DFT results

crystal  symmetry  case  method  remark  result
CaSbN  P2$_1$/m  -  r2SCAN  -  bulk modulus 58 GPa
Ti4Pd  I4/mmm  -  rMS-RPBEl  -  E$_f$ -0.3 eV atom⁻¹
MgScInGa  Pmmm  -  PET-OMat-S (machine-learned potential)  -  bulk modulus 61 GPa
Sc$_4$PAsBi$_2$  P2/m  at 0.5 GPa  HSE06  -  computed energy band gap 0.0 eV
TaTi$_2$MoCo$_2$  Fmm2  -  HSE06  -  computed energy band gap 0.0 eV
Mg3SSeTe  Cm, monoclinic  -  r2SCAN  -  lowest ω$_{opt}$(Γ) (< 0 if imaginary) 66.28 1/cm
Be2ZnCdSe4  Pm  -  sX-LDA  -  computed minimum direct energy gap 2.545 eV
BaMgPd2  R-3m  -  r2SCAN  -  lowest ω$_{opt}$(Γ) (< 0 if imaginary) 58.30 1/cm
alpha-Zr  -  +1.5% shear strain between [11-20] and [0001]  PET-MAD-S 1.6 (machine-learned potential)  -  strain energy E$_s$ 0.475 meV atom⁻¹; stress in shear 0.377 GPa
Mg3Ir2RhGa3  P-62m  -  vdW-DF-cx  -  DOS near E$_F$ (about ±0.2 eV) 0.378 states/eV per atom
Hg$_2$MoWO$_8$  C2  -  r2SCAN  doubtful: two programs disagree under PBEsol  unit-cell edge length a 11.33 Å
AlSeF  C2/m  -  SG4  -  computed minimum direct energy gap 3.411 eV